Computed values

formula; system; theory; remark; result
hafnium diffusing along a symmetric Σ3 (111)[1-10] tilt boundary in FCC copper; -; RPBE; the same calculation in r2SCAN missed its lab check; "E_m of the Hf–vacancy complex on Cu sites, ∥ [1-10] 0.57 eV; E_m of the Hf–vacancy complex on Cu sites, ∥ [11-2] 0.57 eV"
Hf diffusion along the coincidence interface of Cu(111) with bcc Ta(110); 14:10 surface unit cells, twist angle 10.2°, in-plane strain in Ta of 3.1% and -2.7%; DFT-r2SCAN; "this method missed its lab check; an idealized interface"; "E_m of the Hf–vacancy complex on Cu sites, ∥ [-101] 1.72 eV; E_m of the Hf–vacancy complex on Cu sites, ∥ [1-21] 1.72 eV"